Holes in Cu4HfTe4 in I-42m was studied in HSE06 + SOC, where its highest power factor over relaxation time (300 K) equals 14 ×10¹⁰ W/(m K² s), its highest power factor over relaxation time (600 K) equals 38 ×10¹⁰ W/(m K² s) and its highest power factor over relaxation time (900 K) equals 56 ×10¹⁰ W/(m K² s). Within r2SCAN + SOC, conduction electrons in tetragonal cesium azide in I4/mcm is found to have a highest power factor over relaxation time (300 K) of 16 ×10¹⁰ W/(m K² s), a highest power factor over relaxation time (600 K) of 43 ×10¹⁰ W/(m K² s) and a highest power factor over relaxation time (900 K) of 67 ×10¹⁰ W/(m K² s). Within HSE06 + SOC, conduction electrons in SrGeO4H2 in I-42d is found to have a highest power factor over relaxation time (300 K) of 2.7 ×10¹⁰ W/(m K² s), a highest power factor over relaxation time (600 K) of 7.5 ×10¹⁰ W/(m K² s) and a highest power factor over relaxation time (900 K) of 14 ×10¹⁰ W/(m K² s). Electrons in Sr2MgSbAs in Cmc21 was studied in r2SCAN + SOC, where its highest power factor over relaxation time (300 K) equals 6.0 ×10¹⁰ W/(m K² s), its highest power factor over relaxation time (600 K) equals 17 ×10¹⁰ W/(m K² s) and its highest power factor over relaxation time (900 K) equals 31 ×10¹⁰ W/(m K² s). Within r2SCAN + SOC, p-type conduction in BaAlNbO5 in C2/c is found to have a highest power factor over relaxation time (300 K) of 22 ×10¹⁰ W/(m K² s), a highest power factor over relaxation time (600 K) of 32 ×10¹⁰ W/(m K² s) and a highest power factor over relaxation time (900 K) of 35 ×10¹⁰ W/(m K² s). Within r2SCAN + SOC, p-type conduction in Sr2AlO3F in P4/nmm is found to have a highest power factor over relaxation time (300 K) of 8.7 ×10¹⁰ W/(m K² s), a highest power factor over relaxation time (600 K) of 16 ×10¹⁰ W/(m K² s) and a highest power factor over relaxation time (900 K) of 24 ×10¹⁰ W/(m K² s). Conduction electrons in K2MoO4 (potassium molybdate(VI)) in C2/m was studied in HSE06 + SOC, where its highest power factor over relaxation time (300 K) equals 7.3 ×10¹⁰ W/(m K² s), its highest power factor over relaxation time (600 K) equals 11 ×10¹⁰ W/(m K² s) and its highest power factor over relaxation time (900 K) equals 11 ×10¹⁰ W/(m K² s). Conduction electrons in Ag2HgSnSe2S2 in C2 was studied in r2SCAN + SOC (remark: The undoped crystal's own electrons and holes change the coefficient by 10 μV/K or more up to 10¹⁸ per cm³ at 600 K and up to 10¹⁹ at 900 K, and the second set's often at heavier doping and lower temperature too. Those values hang on the gap, and on giving electrons and holes the same relaxation time. r2SCAN usually makes a gap too narrow. HSE06 gives these bands a gap of 0.74 eV), where its highest power factor over relaxation time (300 K) equals 0.97 ×10¹⁰ W/(m K² s), its highest power factor over relaxation time (600 K) equals 2.8 ×10¹⁰ W/(m K² s) and its highest power factor over relaxation time (900 K) equals 6.1 ×10¹⁰ W/(m K² s). Within r2SCAN + SOC, conduction electrons in Sb4O5Cl2 in P21/c is found to have a highest power factor over relaxation time (300 K) of 5.5 ×10¹⁰ W/(m K² s), a highest power factor over relaxation time (600 K) of 16 ×10¹⁰ W/(m K² s) and a highest power factor over relaxation time (900 K) of 26 ×10¹⁰ W/(m K² s). Within r2SCAN + SOC, p-type conduction in Sr2Zn3(PO4)2(TeO3)2 in P21/c (remark: The holes are so heavy that they may hop rather than move in bands, which the calculation assumes) is found to have a highest power factor over relaxation time (300 K) of 5.6 ×10¹⁰ W/(m K² s), a highest power factor over relaxation time (600 K) of 5.1 ×10¹⁰ W/(m K² s) and a highest power factor over relaxation time (900 K) of 5.0 ×10¹⁰ W/(m K² s). Within HSE06 + SOC, conduction electrons in Mo2Sb2O11 in R-3m is found to have a highest power factor over relaxation time (300 K) of 6.2 ×10¹⁰ W/(m K² s), a highest power factor over relaxation time (600 K) of 12 ×10¹⁰ W/(m K² s) and a highest power factor over relaxation time (900 K) of 18 ×10¹⁰ W/(m K² s). P-type conduction in ordered Hg0.5Zn0.5Te in P-4m2 was studied in HSE06 + SOC, where its highest power factor over relaxation time (with a coefficient of at least 100 microvolt per K, 300 K) equals 4.6 ×10¹⁰ W/(m K² s). P-type conduction in SrAl2GeO6 in C2/c was studied in r2SCAN + SOC, where its highest power factor over relaxation time (300 K) equals 5.5 ×10¹⁰ W/(m K² s), its highest power factor over relaxation time (600 K) equals 12 ×10¹⁰ W/(m K² s) and its highest power factor over relaxation time (900 K) equals 15 ×10¹⁰ W/(m K² s). Electrons in Ge4SeS3 in Pm was studied in HSE06 + SOC, where its highest power factor over relaxation time (with a coefficient of at least 100 microvolt per K, 600 K) equals 19 ×10¹⁰ W/(m K² s). Conduction electrons in ordered AgAlTe0.5S1.5 in C2 was studied in HSE06 + SOC, where its highest power factor over relaxation time (300 K) equals 1.9 ×10¹⁰ W/(m K² s), its highest power factor over relaxation time (600 K) equals 5.3 ×10¹⁰ W/(m K² s) and its highest power factor over relaxation time (900 K) equals 9.5 ×10¹⁰ W/(m K² s). Within HSE06 + SOC, conduction electrons in Ag2HgSiSeS3 in Cm is found to have a highest power factor over relaxation time (300 K) of 1.8 ×10¹⁰ W/(m K² s), a highest power factor over relaxation time (600 K) of 6.6 ×10¹⁰ W/(m K² s) and a highest power factor over relaxation time (900 K) of 17 ×10¹⁰ W/(m K² s). Within HSE06 + SOC, conduction electrons in MgAl2Te3Se in P1 is found to have a highest power factor over relaxation time (300 K) of 12 ×10¹⁰ W/(m K² s), a highest power factor over relaxation time (600 K) of 37 ×10¹⁰ W/(m K² s) and a highest power factor over relaxation time (900 K) of 66 ×10¹⁰ W/(m K² s). Conduction electrons in InGeS3 in C2/m was studied in HSE06 + SOC, where its highest power factor over relaxation time (300 K) equals 8.4 ×10¹⁰ W/(m K² s), its highest power factor over relaxation time (600 K) equals 23 ×10¹⁰ W/(m K² s) and its highest power factor over relaxation time (900 K) equals 37 ×10¹⁰ W/(m K² s). Within r2SCAN + SOC, electrons in GaTaO4 in I41md is found to have a highest power factor over relaxation time (300 K) of 4.8 ×10¹⁰ W/(m K² s), a highest power factor over relaxation time (600 K) of 13 ×10¹⁰ W/(m K² s) and a highest power factor over relaxation time (900 K) of 23 ×10¹⁰ W/(m K² s). Conduction electrons in rocksalt yttrium antimonide was studied in HSE06 + SOC, where its highest power factor over relaxation time (300 K) equals 1.4 ×10¹⁰ W/(m K² s), its highest power factor over relaxation time (600 K) equals 5.7 ×10¹⁰ W/(m K² s) and its highest power factor over relaxation time (900 K) equals 13 ×10¹⁰ W/(m K² s). Conduction electrons in Sr4SnSe5 in I4 was studied in HSE06 + SOC, where its highest power factor over relaxation time (300 K) equals 48 ×10¹⁰ W/(m K² s), its highest power factor over relaxation time (600 K) equals 75 ×10¹⁰ W/(m K² s) and its highest power factor over relaxation time (900 K) equals 97 ×10¹⁰ W/(m K² s). Within HSE06 + SOC, conduction electrons in ordered Mg0.5Cd0.5Se in Pmc21 is found to have a highest power factor over relaxation time (300 K) of 1.7 ×10¹⁰ W/(m K² s), a highest power factor over relaxation time (600 K) of 4.6 ×10¹⁰ W/(m K² s) and a highest power factor over relaxation time (900 K) of 8.3 ×10¹⁰ W/(m K² s). P-type conduction in Na3RhCl6 (sodium hexachlororhodate) in P-31c was studied in HSE06 + SOC (remark: The holes are so heavy that they may hop rather than move in bands, which the calculation assumes), where its highest power factor over relaxation time (300 K) equals 4.9 ×10¹⁰ W/(m K² s), its highest power factor over relaxation time (600 K) equals 4.5 ×10¹⁰ W/(m K² s) and its highest power factor over relaxation time (900 K) equals 4.7 ×10¹⁰ W/(m K² s). Electrons in cinnabar-type HgSe in P3221 was studied in HSE06 + SOC, where its highest power factor over relaxation time (with a coefficient of at least 100 microvolt per K, 300 K) equals 3.2 ×10¹⁰ W/(m K² s), its highest power factor over relaxation time (with a coefficient of at least 100 microvolt per K, 600 K) equals 8.4 ×10¹⁰ W/(m K² s) and its highest power factor over relaxation time (with a coefficient of at least 100 microvolt per K, 900 K) equals 20 ×10¹⁰ W/(m K² s).